Calculated properties

LAK on r2SCAN geometries predicts that a Zn atom (bonded to 4 O; 3.67 Å from the defect) at an O vacancy holding one H (charge -1; as H on metal; the missing O was bonded to 3 In; nearest metals In at 2.0 Å, In at 2.1 Å, In at 2.3 Å, In at 3.1 Å and In at 3.3 Å) in amorphous phase of In-Ga-Zn-O with 4:1:1 cation stoichiometry (remark: such values missed their lab check; a learned potential made the glass; metals trap two of the electrons, and in HSE06 such forms are almost never as stable as charge +1; includes a lasting rearrangement of the glass) has an electric quadrupole interaction constant C_Q(⁶⁷Zn) of 27.3 MHz.

PBEsol gives the band of the symmetric Si-Cl stretch of Cl bonded to Si (mixed with the skeletal bend at Si bonded to two Cl, O and Si; Si-Si stretch of Si bonded to three Cl and Si; the 3rd highest in wavenumber of 3 such; one mode per cell) at the reacting site after the step O-H* + Si2Cl6 → O-Si(SiCl3)Cl2* + HCl (SiCl3 = trichlorosilyl) on a-InGaZnO₄ surface at a coverage of 6.9 OH/nm² (computational cell 1.2 nm² in area) (remark: not checked against measurements; one small patch, and a learned potential made the glass; the product may have lower forms; rough, from few k-points) an integrated IR absorption intensity per cell, summed over both in-plane polarisations of 1.3 km/mol.